Calculated properties

amorphous In-Zn oxide (In:Zn = 5:1), In atom (neighbours O at 2.05, 2.09, 2.11, 2.18 and 2.23 Å; nearest metal In at 3.26 Å; 2.74 Å from the defect) at an O vacancy (charge +1; the missing O was bonded to 3 In and 1 Zn; nearest metals In at 1.7 Å, Zn at 2.4 Å, In at 2.7 Å, In at 2.9 Å and In at 2.9 Å); DFT-r2SCAN (remark: not checked against measurements; a learned potential made the glass; it may ionize in a larger cell; this method's Ga and In couplings were 30 to 70% too small in two measured radicals; the isotropic part lacks core polarization; this form is never the stable one in HSE06); ¹¹⁵In isotropic hyperfine coupling constant 275 MHz; A$_{min}$(¹¹⁵In) (hyperfine principal value of smallest magnitude) 266 MHz; A$_{mid}$(¹¹⁵In) (hyperfine principal value of intermediate magnitude) 267 MHz; largest-magnitude principal value of the ¹¹⁵In hyperfine tensor 292 MHz
a-InZnO (In:Zn = 2:1), In atom (bonded to 6 O; 3.22 Å from the defect) at interstitial H (charge -1; as H on metal; nearest metals Zn at 1.7 Å, In at 2.0 Å, Zn at 2.7 Å, In at 2.8 Å and In at 3.2 Å); DFT-r2SCAN (remark: not checked against measurements; a learned potential made the glass; usually not the lowest form at this charge; without the cell's charged background, about 0.2 eV higher per unit of positive charge; with the core hole its sign may differ); In 1s XPS binding energy shift (initial-state approximation) referenced to the mean of all In sites in the defect-free film 0.05 eV; ΔE$_B$(In 1s, initial state) with respect to the same site in the defect-free cell 0.09 eV
MgAl2 [I41/amd]; DFT-r2SCAN (remark: not checked against measurements); a-axis ρ₀λ figure of merit in the constant-mean-free-path approximation 7.28 ×10⁻¹⁶ Ω m²; (ρ₀λ)_c, constant mean free path 8.36 ×10⁻¹⁶ Ω m²; product of bulk resistivity and electron mean free path, averaged over current directions, with constant mean free path 7.61 ×10⁻¹⁶ Ω m²
aqueous-phase [VOF(H$_2$O)$_4$]+, distorted octahedral, doublet; B3LYP-D4/C-PCM with no outer waters; maximum harmonic frequency ω$_{max}$ 3831 cm-1
rutile GeO$_2$, N–N complex (N$_{O}$–N$_{O}$), charge +2, atom: N with 1 N at 1.24 Å and 2 Ge at 1.87 to 2.12 Å, part of the defect; HSE06 ΔSCF on r2SCAN geometries (remark: such values missed their lab check); ΔE$_B$(N 1s) relative to N_O (q = -1) 4.77 eV
amorphous InGaZnO4 of low density (5.24 g/cm³), O vacancy holding two H (charge +1; as two H on metals; the missing O was bonded to 2 In and 2 Zn; nearest metals In at 2.0 Å, In at 2.2 Å, Zn at 2.2 Å, Zn at 2.3 Å and Ga at 3.4 Å); HSE06 on r2SCAN geometries (remark: not checked against measurements; a learned potential made the glass; this form is never the stable one in HSE06); standard deviation of the full EPR spectrum due to In, Ga and H hyperfine splittings 16.1 mT; residual In, Ga and H hyperfine-induced ESR width without the dominant nucleus (SD of the full spectrum about its centre) 8.7 mT; fractional spin participation ratio in a supercell of approximately 170 atoms 0.048
zinc-blende-type GaN alloyed with B at a cation fraction of 25%, stress-free, one quasi-random Ga36B12N48 cell; DFT-PBEsol (remark: not checked against measurements); total energy relative to the wurtzite structure 12.3 meV per formula unit
Ni$_2$Al$_3$ [No. 164], (01-11) face, outer planes as cut: Al/Ni/Al/Ni at depths of 0.0/0.4/0.9/1.4 Å, axes: 4.0 × 4.0 × 4.9 Å; RPBE//rev-vdW-DF2 (remark: not checked against measurements); WF 4.23 eV
SiI$_4$/Rh(111), clean surface, coverage 1.01 per nm², reacted: split into SiI (on Rh) and 3 × I (on Rh), 3 I-Si bonds opened; r2SCAN+rVV10; non-local van der Waals contribution to the adsorption energy -1.18 eV
a Si dangling bond (backed by two Si and one O) with added SH near the interface of HfO2/SiO2 on Si(001), 0.6 Å into the Si from interface 1, the upper (001) face of Si against SiO2; DFT-HSE06 (remark: one site in one model); integrated spin density in charge state 0 0.00 μB
reaction [Ni(C$_6$H$_4$O$_2$)(H$_2$O)$_4$] + C$_6$H$_4$O$_2$²⁻ ⇌ [Ni(C$_6$H$_4$O$_2$)$_2$(H$_2$O)$_2$]²⁻ + 2 H$_2$O in aqueous solution, ligand, in any protonation state: catecholate; ωB97M-V/SMD//B3LYP-D4 with no outer waters (remark: this method missed its lab check; the method's mean absolute error on like measurements is 8.1 log units; a structure keeps a stray imaginary mode); binding constant expressed as log10 K at 25 °C 15.9; standard reaction Gibbs energy at 25 °C -91.0 kJ mol⁻¹
Ru [No. 194], ledge along [-12-10] characteristic of vicinal planes tilted towards (0001) from the (10-11) face, unreconstructed, terrace ending in a close pair of planes, one layer high, from the vicinal (10-12) surface with terraces 6.0 Å wide, lowest-energy edge termination in PBEsol, whose least coordinated atom is Ru with 7 neighbours, for the Ru atom with 10 neighbours within 3.15 Å; DFT-PBEsol; displacement u$_⊥$ from the bulk lattice site (normal to the vicinal plane, positive outwards) 0.01 angstrom; average change from bulk in the lengths of bonds to neighboring atoms -0.6 %; centroid of the occupied d-projected DOS with respect to E$_F$ -2.94 eV
ferroelectric orthorhombic ZrO$_2$, Pt incorporated on the Zr sublattice (Pt$_{Zr}$); DFT-r2SCAN (remark: the spin is unsure); local magnetic moment on the Pt atom in charge state +2, within its PAW sphere 0.61 μB; local magnetic moment on the Pt atom in charge state +1, within its PAW sphere 0.34 μB; local magnetic moment on the Pt atom in charge state -1, within its PAW sphere 0.62 μB
GaF$_3$(01-12) (5-fold-coordinated site), reaction Ga(CH3)3* → Ga vacancy + Ga(CH3)3(g) at a top Ga atom (originally bonded to 5 F), 2.01 nm² cell; rev-vdW-DF2//r2SCAN+rVV10 (remark: not checked against measurements; a state may be metastable); energy cost of releasing the etch product from the surface into the gas phase 1.73 eV
SiC [No. 186], O substituting for C at the 90° C-core basal Shockley partial, 4H polytype, Burgers vector 1/3⟨1-100⟩, line along ⟨11-20⟩, glide plane (0001), core structure: glide set, with the double-period reconstruction, one defect per 12.3 Å of line; dielectric-dependent r2SCAN hybrid on r2SCAN geometries (remark: the same calculation in r2SCAN missed its lab check in Si); E$_b$ to the dislocation (E$_b$ > 0 attractive), E$_F$ at midgap, q$_{core}$ = 0, q$_{bulk}$ = +2 3.13 eV
a free-standing (101) film of 6 cation layers cut from rutile (P42/mnm) SnO2, bare; r2SCAN+rVV10 (remark: not checked against measurements); surface energy σ (mean of both faces) 1.93 J/m2; energy relative to bulk rutile (P42/mnm) 546.3 meV per cation; magnitude of the vacuum-level step across the film 0.00 eV
gas-phase ligand-exchange reaction Ni(CH$_2$CHCH$_2$)$_2$ + AlH$_3$ → NiH(CH$_2$CHCH$_2$) + AlH$_2$(CH$_2$CHCH$_2$); ωB97M-V//ωB97X-D3(BJ); Eckart tunnelling factor κ at 100 °C for the highest TS 1; Eckart tunnelling factor κ at 200 °C for the highest TS 1; Eckart tunnelling factor κ at 300 °C for the highest TS 1; Eckart tunnelling factor κ at 400 °C for the highest TS 1
gas-phase dissociative ionization e⁻ + c-C4H7F → C4H6F (SMILES F[C]1CCC1) + H⁺ + 2 e⁻, parent molecule: fluorocyclobutane; CCSD(T)//ωB97X-D3(BJ); thermodynamic energy threshold E$_{thr}$ at 0 K 17.84 eV
gas-phase reaction MnCp(CO)2(thf) → MnCp(CO)2 + THF, thf: tetrahydrofuran; CCSD(T)//PBE0-D3(BJ) (remark: a ground state's spin is unsure); reaction enthalpy for bond cleavage at 298 K 113.4 kJ mol⁻¹
Si$_2$N$_2$O film on the Si(001) substrate, Si atom (bonded to 1 H at 1.43 Å, 1 O at 1.67 Å and 2 N at 1.71 to 1.75 Å; 3.4 Å into the amorphous Si2N2O from the interface) in a stack; DFT-HSE06 (remark: one small model of the interface); Si IAO charge (ground state) 1.38 e
pair of neutral Sr and W atoms in vacuum, lowest electronic state found, spin-unrestricted; scalar-relativistic ωB97M-V (remark: unlike r2SCAN's); number of excess majority-spin electrons at a distance of 1.5 Å 2; number of excess majority-spin electrons at a distance of 1.6 Å 2; number of excess majority-spin electrons at a distance of 1.8 Å 2; number of excess majority-spin electrons at a distance of 2 Å 2; number of excess majority-spin electrons at a distance of 2.4 Å 6
monoclinic (P21/c) HfO2 with Sn on 6.25% of the cation sites and uncompensated vacancies on 1.56% of the O sites, stress-free, one quasi-random Hf30Sn2O63 cell; DFT (LDA) (remark: not checked against measurements); average clamped static dielectric constant 18.2; mean electronic dielectric constant 5.12; lowest principal static dielectric constant at constant strain 14.9; intermediate principal value of the clamped static dielectric tensor 19.0; largest principal static dielectric constant at fixed strain 20.9
Co(0001) with an adatom, reaction Co* + 4 CO(g) → Co(CO)4(g) at the added Co atom (originally bonded to 3 Co), 1.31 nm² cell; rev-vdW-DF2//r2SCAN+rVV10 (remark: not checked against measurements); energy of the overall reaction per atom removed -3.37 eV
SiO$_2$ layer on Si(001), Si dangling bond (backed by three Si, a model of the Pb1 centre) with N in place of the Si near the interface, 0.7 Å into the Si from interface 2; DFT-HSE06 (remark: one site in one model; not checked against measurements); passivation reaction energy (negative if exothermic) exchanging atoms with N2 molecules and Si (Fermi level at mid-gap of Si) -1.15 eV